{"formula": "α-cristobalite SiO2(101) at a hydroxyl coverage of 4.9 nm⁻² (one OH per silanol Si)", "case": "reaction O-Ti(OEt)3* + H2O → O-Ti(OH)(OEt)2* + EtOH (co-reactant's ligand exchange; following O-H* + Ti(OEt)4 → O-Ti(OEt)3* + EtOH; the grafted Ti is bonded to one O of the surface), calculated in a cell of 1.63 square nanometers", "xc": "r2SCAN+rVV10", "remark": "not checked against measurements", "adsorption energy before reaction (negative if bound) [eV]": -0.73, "reaction energy (from the separated reactants to the separated products) [eV]": 0.32, "reaction energy (from the separated reactants to the separated products, at the best site found) [eV]": 0.20, "reaction energy (from the separated reactants to the adsorbed products, before desorption) [eV]": -0.69, "desorption energy of the gaseous product [eV]": 1.01}
{"formula": "Ge(100)-(2×1), with one OH and one H on each dimer, and every OH on the same side of the row", "case": "reaction O-H* + AlMe3 → O-AlMe2* + CH4 (first ligand exchange), 1.28 nm² cell", "xc": "ωB97M-V//r2SCAN+rVV10 with a CCSD(T) cluster correction", "remark": "not checked against measurements", "adsorption energy before reaction (negative if bound) [eV]": -1.51, "reaction energy (from the separated reactants to the separated products) [eV]": -2.52, "reaction energy (from the separated reactants to the adsorbed products, before desorption) [eV]": -2.75, "desorption energy of the gaseous product [eV]": 0.23}